Simulation summary

- amorphous SiO2 surface bearing 4.1 OH groups per nm², tetrakis(dimethylamido)hafnium adsorbed on a full inhibitor layer of butyltrihydroxysilane (bound by Si(nBu)(OH)3 + H* → SiC4H11O2* + H2O; 2.8 per nm²), less one molecule per cell,, 10 Pa gas pressure, 1.45 nm² cell: transition-state theory on optB88-vdW//r²SCAN+rVV10 (remark: not checked against measurements; a better pose may have been missed; one patch of a glass that a learned potential made; the slab has a lower form; with estimated vibrations) log10 of the equilibrium fractional coverage by the intact molecule, ignoring reactions (250 °C) -7.2